formula & space group & system & theory & remark & result \\
\hline
tetragonal scandium palladium arsenide (ScPd4As2) & P4_2/mnm & - & r2SCAN-L & - & density of states within about 0.4 eV of the Fermi energy 0.572 states/eV per atom \\
orthorhombic IrCoZn6 intermetallic & Pmm2 & - & vdW-DF-cx & - & density of states within about 0.4 eV of the Fermi energy 0.428 states/eV per atom \\
monoclinic lead cadmium sulfide (Pb5CdS6) & C2/m & - & HSE06 & - & volume per atom 26 Å³/atom \\
Co3Ni2 & R-3m & - & PBEsol & - & length of lattice vector a 2.447 Å; unit cell dimension c 30.07 Å; crystallographic density Dx 9.402 g cm⁻³; average nearest-neighbour interatomic distance 2.446 Å; closest atom–atom distance 2.446 Å \\
cubic MgScZnIn intermetallic & F-43m & - & HSE06 & - & theoretical Eg 0.0 eV \\
V2TiO5 & Cmcm & (001) surface, 9.7 Å film & PET-OMat-S (machine-learned potential) & - & surface energy 1.1 J m-2 \\
triclinic barium zinc mercury oxide (Ba8Zn3HgO12) & P1 & - & HSE06 & - & avg. distance from Hg to its 4 NNs 2.225 Å \\
MoIrCo2 & P4/mmm & Ag substituting for Ir, 1 in 8 & PBEsol+DMFT & - & largest local d moment surviving at long times in the paramagnet 0.308 μ_B; largest instantaneous d-electron local moment 1.766 μ_B \\
rhombohedral Cs2Rb2HgBi2 intermetallic & R-3m & - & HSE06 & - & E_form -0.5 eV atom⁻¹ \\
hafnium niobium germanide (HfNb2Ge) & - & (001)-oriented slab, about 8 Å thick (on the ordered crystal's own axes), with V for the outermost Nb & HSE06 & - & density of states within about 0.2 eV of the Fermi energy 0.631 states/eV per atom \\
hexagonal SrCuBi intermetallic & P6_3/mmc & substitutional Co on the Cu site, 1 in 8 & PBEsol & doubtful: the cell isn't fully relaxed & net μ_spin per cell 1.432 μ_B; maximum spin magnetic moment on a single atom 1.302 μ_B \\
rhombohedral indium aluminum phosphide (In2Al3P5) & R3m & (11-20)-oriented surface, 8.0 Å film & r2SCAN & - & surface energy 0.8 J m-2 \\
AgP2VS6 & - & substitutional Zn on the P site in a sheet, 1 in 4 & HSE06 & not the ground state & valence band maximum below the vacuum level 6.4 eV \\
monoclinic Sc2Pd5Au5 intermetallic & C2/m & neutral Au monovacancy (next to 2 Au, 8 Pd and 2 Sc), 36-atom cell, from the pure elements & PBEsol & - & E_form 1.8 eV \\
triclinic GaB5P6 & P1 & substitutional Hg on the B site (site 3 of 5), 1 in 10 & r2SCAN & - & substitution energy E_sub 3.4 eV \\
orthorhombic SrPbCuO2F2 & Cmcm & - & PBEsol & - & E_form -2.1 eV atom⁻¹ \\